Relaxed structures from a DFT study of these cases:
- solid Cu(C5H2F7N2)2 (C5H2F7N2 has SMILES N=C(C(F)=C([NH-])C(F)(F)F)C(F)(F)F); molecular crystal
- gaseous Cu(C5H2F7N2)2 (C5H2F7N2 has SMILES N=C(C(F)=C([NH-])C(F)(F)F)C(F)(F)F)

They can include metastable forms, forms that only their symmetry keeps from distorting, and reference structures, such as a clean host or a free molecule. Many lattices were held, and may come from another functional.

The crystal (Cu(C5H2F7N2)2, net moment 4 μB), relaxed in rev-vdW-DF2 with the lattice free:
{"group": "P4_2/n", "origin": 2, "cell": {"a": 16.939, "c": 5.479}, "sites": [["C", "8g", 0.03, 0.3792, 0.4714], ["C", "8g", 0.046, 0.6175, 0.6265], ["C", "8g", 0.0815, 0.0957, 0.1239], ["C", "8g", 0.1007, 0.1758, 0.0091], ["C", "8g", 0.1067, 0.6742, 0.518], ["Cu", "4d", 0, 0, 0.5], ["F", "8g", 0.0422, 0.3293, 0.6655], ["F", "8g", 0.0568, 0.2344, 0.1141], ["F", "8g", 0.0839, 0.1763, 0.7659], ["F", "8g", 0.0839, 0.7512, 0.552], ["F", "8g", 0.1171, 0.6634, 0.2744], ["F", "8g", 0.1661, 0.8215, 0.1256], ["F", "8g", 0.1777, 0.1954, 0.0365], ["H", "8g", 0.0111, 0.1466, 0.3583], ["H", "8g", 0.0793, 0.8758, 0.3616], ["N", "8g", 0.031, 0.092, 0.3065], ["N", "8g", 0.0668, 0.5711, 0.8089]]}

A free molecule (10 C, 1 Cu, 14 F, 4 H and 4 N atoms, net moment 1 μB), relaxed in rev-vdW-DF2:
33
pbc="F F F"
H -2.391 1.009 0.201
H 1.975 0.551 -1.603
H 2.474 -0.083 0.804
H -2.058 -1.476 0.598
F -0.91 3.413 -3.069
F 0.91 -3.413 3.069
F -2.85 4.141 -1.192
F -3.556 2.629 -2.624
F -3.892 2.35 -0.476
F 1.873 3.688 -3.056
F 2.81 1.71 -3.175
F 1.156 2.214 -4.523
F 3.512 -3.122 2.089
F 3.063 -1.77 3.765
F 4.014 -0.993 1.949
F -1.828 -3.195 3.591
F -1.369 -4.585 1.95
F -2.932 -3.067 1.702
C -0.644 2.414 -2.171
C 0.644 -2.414 2.171
C -1.661 2.065 -1.275
C 0.625 1.823 -2.222
C 1.705 -1.579 1.803
C -0.669 -2.31 1.694
N -1.533 1.142 -0.34
N 1.007 0.833 -1.436
N 1.585 -0.561 0.971
N -1.059 -1.414 0.805
C -2.994 2.808 -1.402
C 1.614 2.37 -3.255
C 3.078 -1.877 2.413
C -1.697 -3.301 2.244
Cu 0 0 0
